{"formula": "Zr2Nb2C3", "sg": "R-3m", "xc": "v2-sregTM", "D(E) averaged from about 0.2 eV below to about 0.2 eV above E_F [states/eV per atom]": 0.538}